DFT results

Au1 Ta1 [P4/mmm], (101) surface plane, 11.8 Å slab by DFT (PBEsol) → surface energy 1.93 J m-2